When ScInN2 (space group Pna21) is calculated with r²SCAN, the high-frequency dielectric constant ε∞ (r2SCAN) is 6.11.
We ran r²SCAN+rVV10 on AgHg8Cd23Te32 (space group P-42m) and found that its E_form is -0.40 eV/atom.
When the (011) surface of SmBr3 (space group Cmcm) is calculated with r²SCAN+rVV10, the specific surface energy is 0.25 J/m^2.
We ran r²SCAN on an O interstitial defect (O_i) in monoclinic Hf5N4Sc (space group C2/m) (remark: with one N atom pushed out of its site, with the framework broken) and found that its binding energy Eb of one inserted O atom is 5.61 eV.
When the (310) surface of tetragonal C4NbZr4 (space group I4/m) is calculated with r²SCAN, the workfunction is 3.53 eV.
When V2P3O10 (space group P21/m) is calculated with r²SCAN+U, the maximum local magnetic moment is 1.86 Bohr magnetons, the magnetisation μ0M is 0.00 T and the E(lowest non-FM order) − E(FM) is -4 meV per magnetic atom.
We ran r²SCAN+U on the (012) surface of orthorhombic BaTi4O9 (barium tetratitanate) (space group Pmmn) and found that its specific surface energy is 0.84 J/m^2.
When tetragonal LaO4TiTl (space group P4/nmm) is calculated with G0W0@r²SCAN, the one-shot GW band gap is 3.99 eV.
When triclinic Ag2W2O7 (silver ditungstate) (space group P-1) is calculated with HSE, the calculated lowest direct bandgap is 2.94 eV and the calculated band-gap energy (incl. SOC) is 2.83 eV.
We ran the study of a defect (r²SCAN, against HSE06's band edges, with one trapped carrier's self-interaction removed) on Ca on In's site in InGa3N4 (space group Cm) and found that its energy of formation of the defect with the Fermi energy at the gap centre, in the growth limit that favours it is 2.65 eV.
When rhombohedral LaO2Y (space group R-3m) is calculated with r²SCAN, the E_form is -3.07 eV/atom.
We ran r²SCAN on a neutral vacancy on the Hf sublattice (VHf) in orthorhombic Ag4Ga4Hf3 (space group Immm) (under hafnium-rich conditions) and found that its defect formation enthalpy ΔHf is 2.48 eV.
When the (010) surface of orthorhombic Ca3Ga2Zn3 (space group Cmcm) is calculated with RPBE, the RPBE-calculated nitrogen adsorption energy ΔE_N* is -0.67 eV.
We ran r²SCAN+U on monoclinic CaO8V4 (space group C2/m) and found that its average volume per atom is 12.7 Å^3/atom.
We ran r²SCAN on Ni2Rh (space group Immm) and found that its maximum local magnetic moment is 0.93 Bohr magnetons, its magnetisation μ0M is 0.86 T, its absolute DOS spin polarization at EF is 55 % and its E(lowest non-FM order) − E(FM) is 84 meV per magnetic atom.
When rock-salt ZrB (space group Fm-3m) (no spin) is calculated with r²SCAN, the crystal density is 5.72 g/cm3, the cohesive energy is 6.36 eV/atom and the D(EF) is 0.552 per eV per atom. In experiments on ZrB (NaCl type, Fm-3m), the density is 6.7 g/cm³ (from X-rays).
When orthorhombic Cu2S3Si (space group Cmc2_1) is calculated with HSE06+D3, the average volume per atom is 17.1 Å^3/atom.
We ran r²SCAN on orthorhombic CrHf16N16Sc7 (space group Fmmm) and found that its magnetization M is 0.00 Bohr magnetons per atom.
When monoclinic Al2S8Zn5 (space group C2) is calculated with DD-RSH-CAM with spin-orbit coupling, the calculated Eg^dir − Eg (DD-RSH-CAM) is 0.07 eV.
We ran r²SCAN+rVV10 on Ac2AsTe (space group Pmmn) and found that its E_form is -1.83 eV/atom.
We ran G0W0@r²SCAN, with the vacuum from r²SCAN on the (100) surface of monoclinic O7PbTi3 (space group P2_1/m) (remark: about 0.7 eV more on a face of like energy) and found that its electron affinity χ of the lowest-energy surface from G_0W_0 is 2.64 eV and its G0W0 ionization potential of the most stable surface is 6.33 eV.
We ran r²SCAN+rVV10 on LaTh4N5 (space group I4/m) and found that its shear modulus G is 88 GPa and its tensile modulus is 226 GPa.
When InSbO4 (space group Cmmm) is calculated with r²SCAN+rVV10, the E_form is -1.76 eV/atom.
We ran r²SCAN+rVV10 on the (131) surface of orthorhombic Bi3S6Sn (space group Cmc2_1) and found that its specific surface energy is 0.39 J/m^2.